First-principles data

1. La₃NbSb₅ (P6₃/mcm): r2SCAN+rVV10 absorption cross section per particle volume (C_abs/V) for a small sphere immersed in water, 400 to 700 nm 13 μm²/μm³, absorption cross section per particle volume (C_abs/V) for a small sphere immersed in water, 700 to 1350 nm 4.8 μm²/μm³
2. Yb2PdGe6 (Amm2): r2SCAN absorption cross section per particle volume (C_abs/V) for a small sphere immersed in water, 400 to 700 nm 16 μm²/μm³, absorption cross section per particle volume (C_abs/V) for a small sphere immersed in water, 700 to 1350 nm 4.2 μm²/μm³
3. NbMnCo₄ (F4̄3m): r2SCAN absorption cross section per particle volume (C_abs/V) for a small sphere immersed in water, 400 to 700 nm 11 μm²/μm³, absorption cross section per particle volume (C_abs/V) for a small sphere immersed in water, 700 to 1350 nm 3.9 μm²/μm³
4. WCo₃ (I4/mmm): r2SCAN absorption cross section per particle volume (C_abs/V) for a small sphere immersed in water, 400 to 700 nm 6.7 μm²/μm³, absorption cross section per particle volume (C_abs/V) for a small sphere immersed in water, 700 to 1350 nm 2.8 μm²/μm³
5. Ti₄SnC₂As (P6̄m2): r2SCAN absorption cross section per particle volume (C_abs/V) for a small sphere immersed in water, 400 to 700 nm 13 μm²/μm³, absorption cross section per particle volume (C_abs/V) for a small sphere immersed in water, 700 to 1350 nm 5.0 μm²/μm³
6. La₂O (P4/mmm): r2SCAN absorption cross section per particle volume (C_abs/V) for a small sphere immersed in water, 400 to 700 nm 27 μm²/μm³, absorption cross section per particle volume (C_abs/V) for a small sphere immersed in water, 700 to 1350 nm 3.9 μm²/μm³
7. ordered Ba₀.₅Ca₀.₅Pd (R3̄m): r2SCAN absorption cross section per particle volume (C_abs/V) for a small sphere immersed in water, 400 to 700 nm 26 μm²/μm³, absorption cross section per particle volume (C_abs/V) for a small sphere immersed in water, 700 to 1350 nm 6.4 μm²/μm³
8. HfZr₂Cu₃Al₃ (Amm2): r2SCAN absorption cross section per particle volume (C_abs/V) for a small sphere immersed in water, 400 to 700 nm 14 μm²/μm³, absorption cross section per particle volume (C_abs/V) for a small sphere immersed in water, 700 to 1350 nm 4.3 μm²/μm³
9. LaAg₄Zn₈ (I4/mmm): r2SCAN absorption cross section per particle volume (C_abs/V) for a small sphere immersed in water, 400 to 700 nm 22 μm²/μm³, absorption cross section per particle volume (C_abs/V) for a small sphere immersed in water, 700 to 1350 nm 3.0 μm²/μm³
10. YZrPt (Pnma): r2SCAN absorption cross section per particle volume (C_abs/V) for a small sphere immersed in water, 400 to 700 nm 17 μm²/μm³, absorption cross section per particle volume (C_abs/V) for a small sphere immersed in water, 700 to 1350 nm 6.0 μm²/μm³
11. La₆Ag₅ (Immm): r2SCAN absorption cross section per particle volume (C_abs/V) for a small sphere immersed in water, 400 to 700 nm 28 μm²/μm³, absorption cross section per particle volume (C_abs/V) for a small sphere immersed in water, 700 to 1350 nm 7.2 μm²/μm³
12. Mg2Zn11 (Pm-3): r2SCAN absorption cross section per particle volume (C_abs/V) for a small sphere immersed in water, 400 to 700 nm 5.4 μm²/μm³, absorption cross section per particle volume (C_abs/V) for a small sphere immersed in water, 700 to 1350 nm 2.5 μm²/μm³
13. Ta₂Nb₅W₅ (C2/m): r2SCAN absorption cross section per particle volume (C_abs/V) for a small sphere immersed in water, 400 to 700 nm 12 μm²/μm³, absorption cross section per particle volume (C_abs/V) for a small sphere immersed in water, 700 to 1350 nm 4.6 μm²/μm³
14. Sr3In2Al2 (Immm): r2SCAN absorption cross section per particle volume (C_abs/V) for a small sphere immersed in water, 400 to 700 nm 23 μm²/μm³, absorption cross section per particle volume (C_abs/V) for a small sphere immersed in water, 700 to 1350 nm 7.3 μm²/μm³
15. Y₂Ir₄CuGa₃ (P4̄m2): r2SCAN absorption cross section per particle volume (C_abs/V) for a small sphere immersed in water, 400 to 700 nm 15 μm²/μm³, absorption cross section per particle volume (C_abs/V) for a small sphere immersed in water, 700 to 1350 nm 4.8 μm²/μm³
16. ScHf3Ga12 (P4mm): r2SCAN absorption cross section per particle volume (C_abs/V) for a small sphere immersed in water, 400 to 700 nm 8.2 μm²/μm³, absorption cross section per particle volume (C_abs/V) for a small sphere immersed in water, 700 to 1350 nm 3.3 μm²/μm³
17. SrLa₄Ag₅ (P4/mmm): r2SCAN absorption cross section per particle volume (C_abs/V) for a small sphere immersed in water, 400 to 700 nm 29 μm²/μm³, absorption cross section per particle volume (C_abs/V) for a small sphere immersed in water, 700 to 1350 nm 8.2 μm²/μm³
18. LaNi₂BiAs (P4/nmm): r2SCAN absorption cross section per particle volume (C_abs/V) for a small sphere immersed in water, 400 to 700 nm 17 μm²/μm³, absorption cross section per particle volume (C_abs/V) for a small sphere immersed in water, 700 to 1350 nm 7.1 μm²/μm³
19. YNiP2 (I-4m2): r2SCAN absorption cross section per particle volume (C_abs/V) for a small sphere immersed in water, 400 to 700 nm 15 μm²/μm³, absorption cross section per particle volume (C_abs/V) for a small sphere immersed in water, 700 to 1350 nm 8.8 μm²/μm³
20. MgCu₄ (I4/m): r2SCAN absorption cross section per particle volume (C_abs/V) for a small sphere immersed in water, 400 to 700 nm 31 μm²/μm³, absorption cross section per particle volume (C_abs/V) for a small sphere immersed in water, 700 to 1350 nm 0.95 μm²/μm³
21. LaZrSe₃ (Cmcm): r2SCAN+rVV10 absorption cross section per particle volume (C_abs/V) for a small sphere immersed in water, 400 to 700 nm 6.1 μm²/μm³, absorption cross section per particle volume (C_abs/V) for a small sphere immersed in water, 700 to 1350 nm 9.0 μm²/μm³
22. CaPd2GaSi (P4/nmm): r2SCAN absorption cross section per particle volume (C_abs/V) for a small sphere immersed in water, 400 to 700 nm 39 μm²/μm³, absorption cross section per particle volume (C_abs/V) for a small sphere immersed in water, 700 to 1350 nm 3.7 μm²/μm³
23. Ca2Cu2In (Cmmm): r2SCAN absorption cross section per particle volume (C_abs/V) for a small sphere immersed in water, 400 to 700 nm 31 μm²/μm³, absorption cross section per particle volume (C_abs/V) for a small sphere immersed in water, 700 to 1350 nm 6.0 μm²/μm³
24. Ru3Rh (P63/mmc): r2SCAN absorption cross section per particle volume (C_abs/V) for a small sphere immersed in water, 400 to 700 nm 5.4 μm²/μm³, absorption cross section per particle volume (C_abs/V) for a small sphere immersed in water, 700 to 1350 nm 2.6 μm²/μm³
25. La₄In₃Sn (I4/mmm): r2SCAN absorption cross section per particle volume (C_abs/V) for a small sphere immersed in water, 400 to 700 nm 19 μm²/μm³, absorption cross section per particle volume (C_abs/V) for a small sphere immersed in water, 700 to 1350 nm 4.3 μm²/μm³
26. LiNbOsAl (F4̄3m): r2SCAN absorption cross section per particle volume (C_abs/V) for a small sphere immersed in water, 400 to 700 nm 14 μm²/μm³, absorption cross section per particle volume (C_abs/V) for a small sphere immersed in water, 700 to 1350 nm 6.2 μm²/μm³
27. NiRuZnAl (F4̄3m): r2SCAN absorption cross section per particle volume (C_abs/V) for a small sphere immersed in water, 400 to 700 nm 18 μm²/μm³, absorption cross section per particle volume (C_abs/V) for a small sphere immersed in water, 700 to 1350 nm 6.5 μm²/μm³
28. Ru₅GaGe₄ (P4/mmm): r2SCAN absorption cross section per particle volume (C_abs/V) for a small sphere immersed in water, 400 to 700 nm 12 μm²/μm³, absorption cross section per particle volume (C_abs/V) for a small sphere immersed in water, 700 to 1350 nm 8.8 μm²/μm³
29. MgNi₂Ga₃ (Cmcm): r2SCAN absorption cross section per particle volume (C_abs/V) for a small sphere immersed in water, 400 to 700 nm 18 μm²/μm³, absorption cross section per particle volume (C_abs/V) for a small sphere immersed in water, 700 to 1350 nm 5.2 μm²/μm³
30. LaYTeS (R3m): r2SCAN+rVV10 absorption cross section per particle volume (C_abs/V) for a small sphere immersed in water, 400 to 700 nm 22 μm²/μm³, absorption cross section per particle volume (C_abs/V) for a small sphere immersed in water, 700 to 1350 nm 7.8 μm²/μm³
31. MgHfRhIr (F-43m): r2SCAN absorption cross section per particle volume (C_abs/V) for a small sphere immersed in water, 400 to 700 nm 21 μm²/μm³, absorption cross section per particle volume (C_abs/V) for a small sphere immersed in water, 700 to 1350 nm 4.4 μm²/μm³
32. CaY₂Au₃ (P4/mmm): r2SCAN absorption cross section per particle volume (C_abs/V) for a small sphere immersed in water, 400 to 700 nm 34 μm²/μm³, absorption cross section per particle volume (C_abs/V) for a small sphere immersed in water, 700 to 1350 nm 5.4 μm²/μm³